| Compound | Symmetry | Case | Functional | Volume [Å³/atom] |
|---|---|---|---|---|
| SrCa4O5 | C2/m | - | rigid-ion Morse (force field) | 14 |
| orthorhombic Mn₅Ir intermetallic | Amm2, No. 38 | - | r²SCAN | 11 |
| Ga6S2OSe6 | Imm2 | - | HSE06 | 24 |
| trigonal PdAs₂O₆ | P3̄1m, No. 162 | (101̄0) biaxial strain, ε = -0.5% | PBEsol | 11 |
| trigonal IrCu₂Al₃ intermetallic | P3̄m1, No. 164 | - | r²SCAN | 13 |
| tetragonal ordered Mg₀.₅Hg₀.₅SnSb₂ | I4̄, No. 82 | - | HISS | 34 |
| BaSrZr2O6 | Pmm2 | - | SevenNet-l3i5+D3(BJ) (machine-learned potential) | 15 |
| hexagonal TlBa₂PCl₂ | P6̄m2, No. 187 | -0.75% uniaxial strain parallel to [11̄00] | rev-vdW-DF2 | 35 |